Crystal	Space group	experiment	Method	Result
Zn$_3$BeO$_4$	P$\bar{4}$m2	-	hybrid DFT (HSE06)	computed electronic band gap 3.0 eV
LaAuGe2	R-3m	-	HSE12s	C$_{13}$ 64.91 GPa; C$_{33}$ 107.0 GPa; C$_{44}$ 32.56 GPa; ν$_{VRH}$ 0.351; polycrystalline longitudinal sound velocity 3.733 km s⁻¹; aggregate shear-wave velocity V$_S$ 1.790 km s⁻¹
Zn$_2$SO	Pm	ZnO0.5S0.5 (alloy): band gap = 2.6 eV (films by pulsed laser deposition and ALD)	DFT (LDA)	computed electronic band gap 0.7 eV
Pt$_2$Co$_3$Fe	P2/m	-	optB86b-vdW	net magnetic moment μ 1.4 μB per atom